Calculated properties

With r2SCAN, we obtain for La3NiRh8 [R-3m] a mean Bader charge (La) of 1.44 e, a mean Bader charge (Ni) of -0.26 e and a mean Bader charge (Rh) of -0.51 e.

Calculations on AsGaRh2 [P2_1/c] with r2SCAN yield a mean Bader charge (Rh) of -0.34 e, a mean Bader charge (Ga) of 0.57 e and a mean Bader charge (As) of 0.12 e.

With r2SCAN+rVV10, we obtain for FrNa2NbSe4 [I-42m] a mean Bader charge (Fr) of 0.79 e, a mean Bader charge (Na) of 0.86 e, a mean Bader charge (Nb) of 1.76 e and a mean Bader charge (Se) of -1.07 e.

With r2SCAN, we obtain for CuLa2Mg4Pd [Amm2] a mean Bader charge (La) of 1.10 e, a mean Bader charge (Mg) of 0.90 e, a mean Bader charge (Pd) of -3.10 e and a mean Bader charge (Cu) of -2.70 e.

Calculations on CuNi4S8 [F-43m] with r2SCAN yield a mean Bader charge (Cu) of 0.60 e, a mean Bader charge (Ni) of 0.75 e and a mean Bader charge (S) of -0.45 e.

Calculations on Li15Pd4 [I-43d] with r2SCAN yield a mean Bader charge (Li) of 0.84 e and a mean Bader charge (Pd) of -3.15 e.

With r2SCAN+U, we obtain for CuHo2O14S2Te2 [P-1] a mean Bader charge (Ho) of 2.32 e, a mean Bader charge (Cu) of 1.27 e, a mean Bader charge (Te) of 2.43 e, a mean Bader charge (S) of 4.09 e and a mean Bader charge (O) of -1.35 e.

Calculations on Br6PdZn [C2/m] with r2SCAN+rVV10 yield a mean Bader charge (Zn) of 1.08 e, a mean Bader charge (Pd) of 0.69 e and a mean Bader charge (Br) of -0.30 e.

Calculations on Al2BaO6Ti [C2/c] with r2SCAN yield a mean Bader charge (Ba) of 1.62 e, a mean Bader charge (Al) of 2.58 e, a mean Bader charge (Ti) of 2.23 e and a mean Bader charge (O) of -1.50 e.

With r2SCAN, we obtain for Co4HfV [F-43m] a mean Bader charge (Hf) of 1.49 e, a mean Bader charge (V) of 0.81 e and a mean Bader charge (Co) of -0.58 e.

With r2SCAN, we obtain for Y3Au8Al3 [C2/m] a mean Bader charge (Y) of 1.84 e, a mean Bader charge (Au) of -1.39 e and a mean Bader charge (Al) of 1.85 e.

Calculations on Ag2Se4SiSr [I222] with r2SCAN+rVV10 yield a mean Bader charge (Ag) of 0.30 e, a mean Bader charge (Sr) of 1.56 e, a mean Bader charge (Si) of 2.23 e and a mean Bader charge (Se) of -1.10 e.

With r2SCAN+U, we obtain for Y2CrRuO7 [Imma] a mean Bader charge (Y) of 2.26 e, a mean Bader charge (Cr) of 1.94 e, a mean Bader charge (Ru) of 2.13 e and a mean Bader charge (O) of -1.23 e.

Calculations on LiP2PdSr [I-4m2] with r2SCAN yield a mean Bader charge (Li) of 0.86 e, a mean Bader charge (Sr) of 1.39 e, a mean Bader charge (Pd) of -0.42 e and a mean Bader charge (P) of -0.92 e.

Calculations on AgCu2PS4 [I-42m] with r2SCAN yield a mean Bader charge (Ag) of 0.47 e, a mean Bader charge (Cu) of 0.56 e, a mean Bader charge (P) of 1.32 e and a mean Bader charge (S) of -0.73 e.

With r2SCAN, we obtain for Mn8Nb3Sc [Cm] a mean Bader charge (Sc) of 1.48 e, a mean Bader charge (Nb) of 0.53 e and a mean Bader charge (Mn) of -0.38 e.

Calculations on Al4CoIrNi2 [R-3m] with r2SCAN yield a mean Bader charge (Co) of -1.95 e, a mean Bader charge (Ni) of -1.34 e, a mean Bader charge (Ir) of -3.44 e and a mean Bader charge (Al) of 2.02 e.

With r2SCAN+rVV10, we obtain for Sb2Se6Tl3Y [C2/m] a mean Bader charge (Tl) of 0.55 e, a mean Bader charge (Y) of 1.93 e, a mean Bader charge (Sb) of 1.05 e and a mean Bader charge (Se) of -0.95 e.

With r2SCAN, we obtain for Mg3RhSn [Cmcm] a mean Bader charge (Mg) of 1.50 e, a mean Bader charge (Rh) of -3.11 e and a mean Bader charge (Sn) of -1.39 e.

With r2SCAN, we obtain for FeIr6Mg [P4/mmm] a mean Bader charge (Mg) of 1.65 e, a mean Bader charge (Fe) of 0.93 e and a mean Bader charge (Ir) of -0.43 e.

With r2SCAN, we obtain for As3GeNa5 [P2_1/c] a mean Bader charge (Na) of 0.81 e, a mean Bader charge (Ge) of 0.39 e and a mean Bader charge (As) of -1.48 e.

With r2SCAN, we obtain for OSr [P6_3/mmc] a mean Bader charge (Sr) of 1.52 e and a mean Bader charge (O) of -1.52 e.

Calculations on AgLa4N [Pmmn] with r2SCAN yield a mean Bader charge (La) of 0.90 e, a mean Bader charge (Ag) of -1.81 e and a mean Bader charge (N) of -1.79 e.

Calculations on AgGa4 [Cmcm] with r2SCAN yield a mean Bader charge (Ag) of -0.30 e and a mean Bader charge (Ga) of 0.08 e.